Calculated properties

Q: What does DFT (PBEsol) give for Ge3STe2 (space group No. 164) (remark: doubtful: the gap is so narrow that the bands may be inverted)?
A: The harmonic mean of the directional hole effective masses is 0.032 m0.

Task: estimate the WC result for Sc3InN4 (space group R-3m) (+1.6% uniaxial strain along [0001]).
Answer: harmonic mean of the directional hole effective masses 0.401 m0

Task: estimate the DFT (PBEsol) result for pyrochlore lutetium hafnate (space group No. 227) (remark: doubtful).
Answer: harmonic mean of the directional hole effective masses 0.760 m0

Task: estimate the DFT (PBEsol) result for Al3BN4 (space group No. 215) (+2.4% biaxial strain parallel to (001)).
Answer: harmonic mean of the directional hole effective masses 0.791 m0, E(ε) − E(0) 10.83 meV atom⁻¹ and average of the two in-plane principal stresses (tension taken as positive) 7.675 GPa

Q: What does DFT (PBEsol) give for SnSiO4 (space group No. 31)?
A: The harmonic mean of the directional hole effective masses is 1.546 m0.

Task: estimate the DFT (PBE) result for In2GaAlO6 (space group No. 8).
Answer: harmonic mean of the directional hole effective masses 3.402 m0

Q: What does TASK give for Ba2TiPbO6 (space group No. 225)?
A: The harmonic mean of the directional hole effective masses is 1.238 m0.

Task: estimate the DFT (PBE) result for HfZrS4 (space group No. 115).
Answer: harmonic mean of the directional hole effective masses 0.395 m0